Calculated properties

A freestanding sheet of ordered WTe0.5Se1.5 was studied in DFT (PBE) (remark: doubtful), where its VBM depth below vacuum equals 5.2 eV.

Within r²SCAN+D3(BJ)-ATM, ordered W0.5Mo0.5S2 (No. 187) (remark: without LO-TO splitting) is found to have a highest phonon wavenumber at q = 0 (without LO–TO splitting) of 473 1/cm.